## tetragonal PdPt<sub>2</sub>Zn<sub>4</sub> (I4/mmm)
DFT-HSE06 results
atomic volume: 15.7 Å^3/atom